DFT results

Crystal & Case & Theory & Remark & Result \\
\hline
Al(dmap) adsorbed on Al-terminated θ-CuAl2(001) & dmap: 1-dimethylamino-2-propoxide & rev-vdW-DF2 & - & net Bader charge of the adsorbate 0.04 e; change in work function due to adsorption of one adsorbate per 1.46 nm² -1.28 eV; wavenumber of the stiffest harmonic adsorbate mode 3036 1/cm \\
MeCp adsorbed on Sc/Si-terminated ScSi(010) (axes c < a < b) & - & rev-vdW-DF2 & - & net Bader charge of the adsorbate -0.76 e; change in work function due to adsorption of one adsorbate per 1.16 nm² 0.14 eV; wavenumber of the stiffest harmonic adsorbate mode 3141 1/cm \\
SiCl2SiCl3 adsorbed on Si-terminated CoSi2(111) precovered with 2.7 Co per nm² & lateral cell area: 1.12 nm² & rev-vdW-DF2 & an adsorbate has partly split & net Bader charge of the adsorbate -0.14 e; ΔΦ_ads 0.42 eV; wavenumber of the stiffest harmonic adsorbate mode 536 1/cm \\
CHCHCH on the (111) surface of nickel & - & rev-vdW-DF2 & - & net Bader charge of the adsorbate -0.66 e; change in work function due to adsorption of one adsorbate per 0.85 nm² -0.60 eV; wavenumber of the stiffest harmonic adsorbate mode 2982 1/cm \\
CH3N(C)CH2CH2N(CH3)CH3 on Al/Ni-terminated NiAl(110) & - & rev-vdW-DF2 & - & net Bader charge of the adsorbate -0.96 e; change in work function due to adsorption of one adsorbate per 0.94 nm² -1.74 eV; wavenumber of the stiffest harmonic adsorbate mode 3026 1/cm \\
BH on the (10-11) surface of ruthenium & - & rev-vdW-DF2 & - & net Bader charge of the adsorbate -0.14 e; change in work function due to adsorption of one adsorbate per 0.93 nm² 0.07 eV; wavenumber of the stiffest harmonic adsorbate mode 2393 1/cm \\
Mo(CO)6 adsorbate on dimerized Si0.5Ge0.5(100), 2×1 reconstruction, every dimer atom carrying exactly one Cl & undissociated, 0.82 molecules/nm² & r²SCAN+rVV10 & one random arrangement of the alloy & net Bader charge of the adsorbate -0.04 e; vacuum level shift upon adsorption -0.04 eV \\
Si(OEt)4 adsorbed on hydroxylated wurtzite ZnO(10-10), with 3.0 terminal OH, 3.0 bridging OH and 3.0 H2O per nm² & undissociated, 0.75 molecules/nm² & r²SCAN+rVV10 & - & net Bader charge of the adsorbate 0.01 e; vacuum level shift upon adsorption -0.25 eV \\
SF6 at the OH-terminated 4H-SiC(0001) surface, one OH per topmost Si & undissociated, 1.02 molecules/nm² & r²SCAN+rVV10 & an idealized termination & net Bader charge of the adsorbate -0.01 e; vacuum level shift upon adsorption -0.03 eV \\
CH3C(CH2)(CH3)NH2 adsorbed on Rh(111) & - & rev-vdW-DF2 & - & net Bader charge of the adsorbate 0.03 e; change in work function due to adsorption of one adsorbate per 1.01 nm² -1.23 eV; wavenumber of the stiffest harmonic adsorbate mode 3365 1/cm \\
ZnEt2 adsorbed on fluorinated β-Ga2O3(010), with 2.9 terminal F and 8.7 bridging F per nm² & undissociated, 0.73 molecules/nm² & r²SCAN+rVV10 & the surface is metastable, as it has a lower form; at best metastable, as a reacted form is lower in r2SCAN+rVV10; a bond of the surface opens & net Bader charge of the adsorbate 0.49 e; vacuum level shift upon adsorption -1.06 eV \\
SiBr2N(CH3)2(ads) on TiSi2(021) (C49 structure, Si termination, a < c < b) & - & rev-vdW-DF2 & some starts fell apart, so it may be short-lived & net Bader charge of the adsorbate -0.63 e; change in work function due to adsorption of one adsorbate per 1.36 nm² -0.38 eV; wavenumber of the stiffest harmonic adsorbate mode 3032 1/cm \\